| Compound | Space group | Theory | Result |
|---|---|---|---|
| LaRuB2 | Cmcm | DFT-r2SCAN | electrons per atom (filled shells, La 5d) 2.2; band centre from the Fermi level (filled shells, La 5d) -2.02 eV; electrons per atom (filled shells, La 4f) 0.2; band centre from the Fermi level (filled shells, La 4f) -1.40 eV; electrons per atom (filled shells, Ru 4d) 7.1; band centre from the Fermi level (filled shells, Ru 4d) -2.89 eV |
| Ba3Mg2Ag7 | R-3m | DFT-r2SCAN | volume 25 Å³/atom |
| Ca6Pt5Ag | Cmmm | DFT-r2SCAN | plasma frequency 3.93 eV; rms Fermi velocity 8.62 ×10⁵ m/s; resistivity times mean free path 28.8 ×10⁻¹⁶ Ω m²; lowest plasma frequency 3.91 eV; highest plasma frequency 3.97 eV; resistivity times mean free path along best axis 28.1 ×10⁻¹⁶ Ω m² |
| Pd6Sn2Se | P-62m | DFT-r2SCAN | shear modulus 34.0 GPa; Young's modulus 94.4 GPa; Poisson ratio 0.39; density 10.6 g/cm³; hydrostatic bulk modulus 135 GPa; universal anisotropy index 0.43 |
| Na3Ba2SrAs2P | Amm2 | r²SCAN+rVV10 | field gradient Vzz (Ba) 10.6 ×10²¹ V/m²; field gradient's asymmetry (Ba) 0.07; quadrupole coupling size (Ba) 60.2 MHz; highest NQR line (Ba) 30.1 MHz; field gradient Vzz (Sr) 5.04 ×10²¹ V/m²; field gradient's asymmetry (Sr) 0.05 |
| Mg2NbPt9 | P4/mmm | DFT-r2SCAN | volume 15 Å³/atom |
| Sc2CuAl3 | Pmm2 | DFT-r2SCAN | plasma frequency 4.22 eV; rms Fermi velocity 4.37 ×10⁵ m/s; resistivity times mean free path 13.6 ×10⁻¹⁶ Ω m²; lowest plasma frequency 3.71 eV; highest plasma frequency 5.06 eV; resistivity times mean free path along best axis 10.3 ×10⁻¹⁶ Ω m² |
| Zr6AuGa | Pm-3 | DFT-r2SCAN | reflectance (450 nm) 60 %; reflectance (550 nm) 67 %; reflectance (633 nm) 73 %; reflectance (650 nm) 72 % |
| Sr2BiFeO6 | I4/m | DFT-HSE06 | calculated least direct gap 1.83 eV; calculated band gap with spin-orbit coupling 1.84 eV |
| Sc2ZrNiAg2Al3 | Amm2 | DFT-r2SCAN | permittivity at 633 nm (ε1) -2.1; permittivity at 633 nm (ε2) 17 |
| NbNi6Cu | P-6m2 | DFT-r2SCAN | formation energy -0.1 eV/atom |
| Fe3PdAl4 | P2/m | DFT-r2SCAN | log moment slope with log volume 1.39; hydrostatic bulk modulus 130 GPa |
| LiSr2TcH6 | P-3m1 | DFT-r2SCAN | nearest neighbours (Tc–H) 1.81 Å; nearest neighbours (Li–H) 1.99 Å; nearest neighbours (Sr–H) 2.67 Å |
| YRuIrGa2 | I-4m2 | DFT-r2SCAN | calculated band gap 0.0 eV |
| BaSr2Al6 | P6/mmm | DFT-r2SCAN | shear modulus 29.0 GPa; Young's modulus 70.4 GPa; Poisson ratio 0.22; density 2.97 g/cm³; hydrostatic bulk modulus 40.0 GPa; universal anisotropy index 0.25 |
| Sr6MgAg2 | Immm | DFT-r2SCAN | mean Bader basin volume (Sr) 31.4 Å³; mean Bader basin volume (Mg) 69.3 Å³; mean Bader basin volume (Ag) 51.6 Å³ |
| SrRhBi | P21/c | r²SCAN+rVV10 | resistivity times mean free path along worst axis 95.7 ×10⁻¹⁶ Ω m² |
| BiTeO4 | C2 | GW (G0W0@r²SCAN) | calculated band gap 4.2 eV |
| RbHgICl2 | Pmmn | r²SCAN+rVV10 | electrons per atom (filled shells, Cl 3p) 5.7; band centre from the valence band top (filled shells, Cl 3p) -1.62 eV |
| BaCu2SnS4 | C2 | DFT-r2SCAN | nearest neighbours (Cu–S) 2.22 Å; nearest neighbours (Sn–S) 2.42 Å; nearest neighbours (Ba–S) 3.27 Å |
| Li2YPuF8 | I-4 | DFT-HSE06 | calculated least direct gap 3.71 eV |
| BiFe2OsO8 | Cmmm | DFT-HSE06 | sizes of the largest moments within atomic spheres (Fe) 4.01 μB; sizes of the largest moments within atomic spheres (Os) 0.49 μB; sizes of the largest moments within atomic spheres (O) 0.12 μB |
| BaV(AsO4)2 | C2/m | r²SCAN+U | electron effective mass 9.30 m_e |
| LaCu | Pnma | DFT-r2SCAN | permittivity at 633 nm (ε1) -9.6; permittivity at 633 nm (ε2) 16 |
| EuNi2Cu3 | P6/mmm | DFT-r2SCAN | nearest neighbours (Ni–Cu) 2.46 Å; nearest neighbours (Eu–Ni) 2.88 Å |
| Ag2GeO4 | Fddd | r²SCAN shifted to the HSE06 gap | refractive index at long wavelengths 2.92; electronic permittivity 8.54; refractive index at 589 nm 5.37; birefringence at long wavelengths 1.199; birefringence at 589 nm 4.045; onset of direct absorption at 1 per μm 1.57 eV |
| CuMg30MnO32 | P4/mmm | r²SCAN+U | field gradient Vzz (Cu) 21.2 ×10²¹ V/m²; field gradient's asymmetry (Cu) 0.00; quadrupole coupling size (Cu) 113 MHz; highest NQR line (Cu) 56.3 MHz; field gradient Vzz (Mn) 3.81 ×10²¹ V/m²; field gradient's asymmetry (Mn) 0.00 |
| Li2Ag4InGa | P4/mmm | DFT-r2SCAN | electrons per atom (filled shells, Ga 4s) 1.4; band centre from the Fermi level (filled shells, Ga 4s) -6.69 eV; electrons per atom (filled shells, Ga 4p) 2.9; band centre from the Fermi level (filled shells, Ga 4p) -2.87 eV |
| ScPd15Zn4 | P4/mmm | DFT-r2SCAN | interband ε2 (0.5 eV) 128; interband ε2 (0.75 eV) 53; interband ε2 (1 eV) 26; interband ε2 (1.25 eV) 19; interband ε2 (1.5 eV) 18; interband ε2 (2 eV) 21 |
| HfCo2Au | P4/mmm | DFT-r2SCAN | nearest neighbours (Co–Au) 2.68 Å; nearest neighbours (Hf–Co) 2.68 Å |
| AuIn5Se8 | C2 | r²SCAN+rVV10 | nearest neighbours (In–Se) 2.56 Å; nearest neighbours (Au–Se) 2.58 Å |
| VPd5Pt6 | Cmmm | DFT-r2SCAN | resistivity times mean free path along worst axis 11.0 ×10⁻¹⁶ Ω m² |